r2SCAN with HSE06 band edges gives Zr2Si on top of Ge(111) a φ_Bn of 0.54 eV and a φ_Bp of 0.11 eV.
r2SCAN+rVV10 gives TiTe2(0001)/As2Te3(001) a d_min (film–substrate) of 3.32 Å and an interface dipole potential step ΔV of 0.19 eV.
a dielectric-dependent hybrid + spin-orbit coupling predicts that the La0.5Y0.5Ga0.75Lu0.25O3/CaHf0.25Zr0.75O3 heterojunction, (001) orientation, at the in-plane lattice constant of Sr0.5Ca0.5Hf0.5Sn0.5O3 (remark: this method failed a lab check: barrier for electrons) has a barrier height for electrons going from La0.5Y0.5Ga0.75Lu0.25O3 to CaHf0.25Zr0.75O3 of -0.121 eV.
HSE06 + spin-orbit coupling predicts that the GaP0.1875As0.8125/Ga0.6875Al0.3125As heterojunction, (110) orientation, at the in-plane lattice constant of GaAs has a barrier height for electrons going from GaP0.1875As0.8125 to Ga0.6875Al0.3125As of 0.172 eV, a barrier height for holes going from GaP0.1875As0.8125 to Ga0.6875Al0.3125As of 0.114 eV, a computed energy gap of GaP0.1875As0.8125 of 1.433 eV and a computed energy gap of Ga0.6875Al0.3125As of 1.719 eV.